DFT results

rev-vdW-DF2 gives an ordered monolayer of the carboxylic acid C12H24O3 (R-COOH → RCOO* + ½ H2, R = 11-hydroxyundecyl) on bare Pt(111) substrate (grafting density 3.75 molecules/nm², 1 per simulation cell) a count of tail torsion angles in the gauche state of 0 per cell, an average number of molecule–surface bonds of 2 per molecule and a mean O_ads–Pt_surf bond length of 2.12 Å.
rev-vdW-DF2 predicts that an ordered monolayer of the amine C12H27N (R-NH2 → RNH2*, R = dodecyl) on bare wurtzite ZnO(10-10) (4.47 molecules per nm², 3 per cell) has a count of tail torsion angles in the gauche state of 0 per cell, an average number of molecule–surface bonds of 1 per molecule and a mean N_ads–Zn_surf bond length of 2.11 Å.
rev-vdW-DF2 predicts that an ordered monolayer of the alcohol C4H10O (R-OH → RO* + ½ H2, R = butyl) on bare Au(111) substrate (grafting density 5.49 molecules/nm², 2 per simulation cell) (remark: without the herringbone reconstruction) has a count of tail torsion angles in the gauche state of 0 per cell, an average number of molecule–surface bonds of 2 per molecule and a mean O_ads–Au_surf bond length of 2.26 Å.
rev-vdW-DF2 gives an ordered monolayer of the phosphonic acid C11H25O3P (R-PO(OH)2 → RPO3H* + H*, R = undecyl, H* on a surface anion) on clean rutile SnO2(110) (grafting density 3.11 molecules/nm², 2 per simulation cell) (remark: sensitive to the slab's thickness; a proton has passed between the heads, so the equation gives their average form) a count of tail torsion angles in the gauche state of 0 per cell, an average number of molecule–surface bonds of 1.5 per molecule and a mean O_ads–Sn_surf bond length of 2.10 Å.
rev-vdW-DF2 gives an ordered monolayer of the phosphonic acid C18H39O3P (R-PO(OH)2 → RPO3H* + H*, R = octadecyl, H* on a surface anion) on bare tetragonal SrTiO3(001), TiO2-ended (grafting density 2.2 molecules/nm², 2 per simulation cell) a count of tail torsion angles in the gauche state of 0 per cell, an average number of molecule–surface bonds of 2 per molecule and a mean O_ads–Ti_surf bond length of 1.98 Å.
rev-vdW-DF2 gives an ordered monolayer of the alkyne C6H10 (R-C≡CH → RCC* + ½ H2, R = butyl) on bare Al(111) substrate (grafting density 4.84 molecules/nm², 1 per simulation cell) a count of tail torsion angles in the gauche state of 0 per cell, an average number of molecule–surface bonds of 2 per molecule and a mean C_ads–Al_surf bond length of 2.18 Å.
rev-vdW-DF2 gives an ordered monolayer of the thiol C18H38S (R-SH → RS* + H*, R = octadecyl, H* on a surface anion) on adsorbate-free β-phase Ga2O3(010) (grafting density 4.37 molecules/nm², 3 per simulation cell) a count of tail torsion angles in the gauche state of 0 per cell, an average number of molecule–surface bonds of 1.33 per molecule and a mean S_ads–Ga_surf bond length of 2.35 Å.
rev-vdW-DF2 predicts that an ordered monolayer of the phosphonic acid C12H24F3O3P (R-PO(OH)2 → RPO3H* + ½ H2, R = 12,12,12-trifluorododecyl) on bare Ni(111) (3.85 molecules per nm², 1 per cell) has a count of tail torsion angles in the gauche state of 0 per cell, an average number of molecule–surface bonds of 2 per molecule and a mean O_ads–Ni_surf bond length of 1.98 Å.